{"compound": "7 at.% F-doped silica glass (SiOF) modeled as Si36F8O68", "system": "reaction Si-O + H2O → Si-OH + H-O of one molecule with one Si-O bond, at one 1.62 Å bond picked as typical, with the attacked Si bonded to 4 O, and the leaving O to 2 Si at an angle of 135° to the bond", "method": "r²SCAN+rVV10", "remark": "this method missed its lab check on reaction energies; the glass is a bond-switching model", "energy change on reaction, starting from the free gas and the gas-free glass (negative when favoured) [eV]": 0.32}
{"compound": "AlN(0001) fully covered by NH2 and NH3 in a 3:1 ratio, one per top Al site", "system": "reaction N-H* + Ru(EtCp)2 → N-Ru(EtCp)* + EtCpH (Ru(EtCp)2 = bis(ethylcyclopentadienyl)ruthenium), 1.00 nm² cell", "method": "rev-vdW-DF2//r²SCAN+rVV10", "remark": "not checked against measurements; the gaseous product is hardly bound there; the polar slab has an unscreened field", "reaction energy to the adsorbed products, relative to the separated reactants [eV]": 2.70}
{"compound": "bond cleavage in MoO2NCl* yielding MoO2N* and Cl* on the Mo/N-terminated (001) facet of β-phase Mo2N", "method": "RPBE//rev-vdW-DF2", "remark": "this method puts whole depositions too far uphill", "energy of reaction with all species adsorbed separately [eV]": -0.12}
{"compound": "the reaction CH3C(CH)N* + O* → CH3C(C)N* + OH* on Mo(321)", "method": "r²SCAN+rVV10//rev-vdW-DF2", "remark": "not checked against measurements", "energy of reaction with all species adsorbed separately [eV]": 0.48}
{"compound": "Cu2O(100) with a bridging OH density of 5.6 nm⁻², as a model of the native oxide on Cu", "system": "reaction [C2H3O2]* + Ru(tmm)(CO)3 → [C2H3O2]Ru(tmm)(CO)2* + CO (Ru(tmm)(CO)3 = tricarbonyl(trimethylenemethane)ruthenium) at a full inhibitor layer of acetic acid (bound by AcOH + OH* → C2H3O2* + H2O; 5.6 per nm²), 1.43 nm² cell", "method": "HSE06-D3(BJ)//r²SCAN+rVV10", "remark": "not checked against measurements", "reaction energy to the adsorbed products, relative to the separated reactants [eV]": 0.78}
{"compound": "dissociation of adsorbed WO2(C2H5)Cl into adsorbed WO2(C2H4)Cl and H on W(110)", "method": "RPBE//rev-vdW-DF2", "remark": "this method puts whole depositions too far uphill", "energy of reaction with all species adsorbed separately [eV]": -0.19}
{"compound": "clean IrO2(110) surface", "system": "etch step HBr(g) → Br (on 1 Ir) + H (on 1 O) (HBr splitting its H-Br bond, starting over Ir and O), 1.20 nm² cell", "method": "RPBE//r²SCAN+rVV10", "remark": "not checked against measurements", "reaction energy referenced to the separated reactants [eV]": -2.20}
{"compound": "H-terminated Si(001)-(2×1) apart from the reaction site, with one Ge atom in the nearest equivalent top-layer site not bonded to the reaction site", "system": "reaction Cl* + H* → HCl(g) (recombinative desorption) at neighbouring atoms of two dimers in one row (Si-Cl and Si-H), 2.36 nm² cell", "method": "rev-vdW-DF2//r²SCAN+rVV10", "remark": "not checked against measurements", "energy change of reaction, final state = separated products [eV]": 3.10, "energy of reaction to the adsorbed products (desorption not included) [eV]": 2.83, "desorption energy of the gas-phase product [eV]": 0.27}
{"compound": "Si3N4 (amorphous, surface NH2: 4.3 nm⁻², surface NH: 4.3 nm⁻²)", "system": "etch step (*N)SiF3 + HF(g) + NH3(g) → *NH + NH3(g) + SiF4(g) (HF breaking the last Si-N back bond, with NH3 as the proton's relay; once the site has reacted with 2 HF; the site also has a dative bond to *NH2), at the Si that starts bonded to F at 1.61, F at 1.61, F at 1.63, N at 1.73 and N at 2.15 Å, whose 1.73 Å bond breaks, 1.16 nm² cell", "method": "rev-vdW-DF2//r²SCAN+rVV10", "remark": "not checked against measurements; its edge-sharing tetrahedra may be unusually reactive; one patch of a glass that a learned potential made; one site of one small amorphous model; the surface is metastable, as it has a lower form", "ΔE (separated reactants → separated products) [eV]": -0.47}
{"compound": "Si(100)-(2×1), with one Cl on each dimer atom", "system": "etch step (*Ge)SiCl3 + Cl2(g) → *GeCl + SiCl4(g) (Cl2 breaking the last Si-Ge back bond; once the site has reacted with 2 Cl2; Ge in place of two of the site's Si neighbours), 1.18 nm² cell", "method": "r²SCAN+rVV10", "remark": "not checked against measurements; includes the strain of a crowded layer", "ΔE_rxn (separated reactants → separated products) [eV]": -4.07}
{"compound": "reaction Ti(HI)N* → TiN* + HI* on N/Ti-terminated TiN(100)", "method": "optB88-vdW//rev-vdW-DF2", "remark": "this method puts whole depositions too far uphill", "energy of reaction with all species adsorbed separately [eV]": 0.41}
{"compound": "hydrogenated a-SiC containing 42 atom % H (Si40C44H60 supercell)", "system": "reaction Si-H + HCl → Si-Cl + H2 of one molecule with one Si-H bond, mean over 3 typical bonds", "method": "r²SCAN on r²SCAN+rVV10 geometries", "remark": "the same calculation in r2SCAN+rVV10 missed its lab check on reaction energies; the glass is a bond-switching model", "reaction energy ΔE (from the isolated molecule and bare glass, byproduct released as gas, negative if favorable) [eV]": -0.10}
{"compound": "surface reaction CHC_ads → CH_ads + C_ads over Ru(10-15)", "method": "r²SCAN+rVV10//rev-vdW-DF2", "remark": "not checked against measurements", "energy of reaction with all species adsorbed separately [eV]": 0.06}
{"compound": "non-crystalline SiO2 with 4.1 surface OH groups per square nanometer", "system": "reaction [C5H13O2Si]* + Ru(chd)(CO)3 → [C5H13O2Si]Ru(chd)(CO)2* + CO (Ru(chd)(CO)3 = tricarbonyl(1,3-cyclohexadiene)ruthenium) at a full inhibitor layer of trimethoxy(propyl)silane (bound by Si(nPr)(OMe)3 + H* → SiC5H13O2* + CH4O; 2.8 per nm²), less one molecule per cell,, 1.45 nm² cell", "method": "HSE06-D3(BJ)//r²SCAN+rVV10", "remark": "not checked against measurements; one patch of a glass that a learned potential made; the separated products may be too high; the slab has a lower form", "ΔE_rxn (separated reactants → separated products) [eV]": 0.94}
{"compound": "cyclo[CH(SiH2)CHCHCHCH]* → Cp* + SiH2* on Ni-terminated δ-Ni2Si(100) (* = adsorbed, axes b < a < c)", "method": "r²SCAN+rVV10//rev-vdW-DF2", "remark": "not checked against measurements", "energy of reaction with all species adsorbed separately [eV]": 0.27}
{"compound": "Si2N2O in non-crystalline form", "system": "reaction Si-N + HF → Si-F + H-N of one molecule with one Si-N bond, at one 1.75 Å bond picked as typical, with the attacked Si bonded to 4 N, and the leaving N to 3 Si at angles of 109° and 121° to the bond", "method": "PBE0-D3(BJ) on r²SCAN+rVV10 geometries", "remark": "the same calculation in r2SCAN+rVV10 missed its lab check on reaction energies; a learned potential made the glass; the attacked bond doesn't fully break", "energy change on reaction, starting from the free gas and the gas-free glass (negative when favoured) [eV]": 0.23}
{"compound": "non-crystalline Al2O3 with 7.2 surface OH groups per square nanometer", "system": "reaction O-H* + Mo(NtBu)2(NMe2)2 → O-Mo(NtBu)2(NMe2)* + HNMe2 (Mo(NtBu)2(NMe2)2 = bis(tert-butylimido)bis(dimethylamido)molybdenum) at a full inhibitor layer of ethanol (bound by EtOH + OH* → C2H5O* + H2O; 5.4 per nm²), less one molecule per cell,, 1.11 nm² cell", "method": "r²SCAN+rVV10", "remark": "not checked against measurements; one patch of a glass that a learned potential made; the slab has a lower form", "reaction energy to the adsorbed products, relative to the separated reactants [eV]": 0.56, "ΔE_rxn (separated reactants → separated products) [eV]": 1.05}
{"compound": "decomposition of adsorbed Al(CH2CHCH2)I2 to adsorbed AlI2 and adsorbed CH2CHCH2 on Al/Ir-terminated IrAl(110)", "method": "RPBE//rev-vdW-DF2", "remark": "this method puts whole depositions too far uphill", "energy of reaction with all species adsorbed separately [eV]": -0.28}
{"compound": "the reaction AlH* → Al* + H* on Al-terminated Al3Ti(110)", "method": "rev-vdW-DF2", "remark": "this method puts whole depositions too far uphill", "energy of reaction with all species adsorbed separately [eV]": 0.04}
{"compound": "SiCl3I* → SiCl2I* + Cl* step on the Si-terminated IrSi(011) slab (axes b < a < c)", "method": "RPBE//rev-vdW-DF2", "remark": "not checked against measurements", "energy of reaction with all species adsorbed separately [eV]": -1.49}
{"compound": "hydroxylated bixbyite In2O3(111), with 3.4 bridging OH per nm²", "system": "etch step HCl(g) → Cl (on 1 In) + H (on 1 O) (HCl splitting its H-Cl bond, starting over In and O), 1.78 nm² cell", "method": "rev-vdW-DF2//r²SCAN+rVV10", "remark": "not checked against measurements", "ΔE_rxn from isolated reactants to product [eV]": -1.68}
{"compound": "reaction RuO* → Ru* + O* on Ru/Si-terminated CsCl-type RuSi(110)", "method": "RPBE//rev-vdW-DF2", "remark": "this method puts whole depositions too far uphill", "energy of reaction with all species adsorbed separately [eV]": 0.10}
{"compound": "a-InGaZnO4, surface OH number density = 6.9 per nm²", "system": "etch step *Zn + *OH + HBr(g) → *Zn-Br + H2O(g) (HBr turning OH into H2O, with its Br going to Zn), 1.16 nm² cell", "method": "r²SCAN+rVV10", "remark": "not checked against measurements; one patch of a glass that a learned potential made; the surface is metastable, as it has a lower form", "ΔE_rxn (separated reactants → separated products) [eV]": -0.98, "energy change from the separated reactants to the products as adsorbed, desorption not included [eV]": -1.27, "desorption energy of the volatile product [eV]": 0.29}
{"compound": "reaction Ti(Cp)* → Ti* + (Cp)* on Si/Ti-terminated C54-TiSi2(131) (axes a < b < c)", "method": "optB88-vdW//rev-vdW-DF2", "remark": "this method puts whole depositions too far uphill", "energy of reaction with all species adsorbed separately [eV]": 0.68}